{"compound": "cubic BN (boron nitride)", "space_group": "#216", "system": "carbon–oxygen complex (CB–ON), charge -1, Cs symmetry, atom: the defect's C, with 2 N and 1 B as neighbours", "method": "RPBE at r2SCAN's lattice", "highest local vibrational mode (LVM) frequency with only this atom allowed to move [cm⁻¹]": 1033}
{"compound": "4H-SiC", "space_group": "P63mc", "system": "S on C's site next to S on C's site, 4H polytype, charge +1, Cs symmetry, atom: the defect's S, with 4 Si as neighbours", "method": "RPBE at r2SCAN's lattice", "highest local vibrational mode (LVM) frequency with only this atom allowed to move [cm⁻¹]": 414}
{"compound": "monoclinic hafnia", "system": "sulfur–strontium complex (SO–SrHf), charge +2, at a 3-fold site of O, C1 symmetry, atom: the defect's S, with 2 O, 4 Hf and 1 Sr as neighbours", "method": "PBEsol at r2SCAN's lattice", "highest local vibrational mode (LVM) frequency with only this atom allowed to move [cm⁻¹]": 532}
{"compound": "wurtzite AlN", "space_group": "P63mc", "system": "Y on Al's site next to interstitial H, charge -1, Cs symmetry, atom: the defect's H, with 2 Al and 1 Y as neighbours", "method": "DFT-r2SCAN", "highest local vibrational mode (LVM) frequency with only this atom allowed to move [cm⁻¹]": 1758, "ν̃_E (intermediate-stiffness axis, all other atoms fixed) [cm⁻¹]": 1509, "lowest principal Einstein frequency of the atom with the rest of the lattice held fixed [cm⁻¹]": 1262}